Simulation summary

| Compound | Space group | Case | Theory | Cubic anharmonicity of the forces at classical thermal amplitudes as a percentage of the harmonic term | Four-phonon scattering as a percentage of all scattering of heat-carrying phonons | off-diagonal contribution to lattice thermal conductivity in percent |
|---|---|---|---|---|---|---|
| NiAl2Cl8 | C2/c | at 300 K | r²SCAN+U+rVV10 | 19 | 16 | 18 |
| triclinic As2Te2S | P-1 | at T = 300 K | r²SCAN+rVV10 | 19 | 11 | 6 |
| CdSiN2 | Pna21 | at 300 K | r²SCAN | 13 | 5 | 1 |
| tetragonal PdGaCrO6 | P42nm | at T = 600 K | r²SCAN | 19 | 9 | 10 |